Simulation summary

PBEsol run on SmCd3 in P63/mmc finished: E_f = -0.33 eV atom⁻¹
r²SCAN run on orthorhombic CoK2Te2 in Ibam finished: E_f = -0.82 eV atom⁻¹
r²SCAN run on orthorhombic Ba2LiNaF6 in Cmc21 finished: E_f = -3.62 eV atom⁻¹
r²SCAN run on Li4TiTcO6 in C2/m finished: E_f = -2.42 eV atom⁻¹
r²SCAN+rVV10 run on AuCl3 in P21/c finished: E_f = -0.46 eV atom⁻¹ [measured: formation enthalpy = -28.1 kcal/mol, or -0.305 eV/atom (298 K)]
PBEsol run on ScPt4Si in P4/mmm finished: E_f = -0.80 eV atom⁻¹
PBE run on hexagonal TaCsF6 in P63mc finished: E_f = -3.26 eV atom⁻¹
r²SCAN+rVV10 run on monoclinic BiBr in C2/m finished: E_f = -0.53 eV atom⁻¹
r²SCAN+D4 run on wurtzite-derived MoZn3N4 finished: E_f = -0.41 eV atom⁻¹
r²SCANh run on SrGd2Al2O7 in I4/mmm finished: E_f = -3.53 eV atom⁻¹
PBE run on cubic Ba2Ge in Fm-3m finished: E_f = -0.47 eV atom⁻¹
r²SCAN run on orthorhombic Pb3TeO4I2 in Amm2 finished: E_f = -1.14 eV atom⁻¹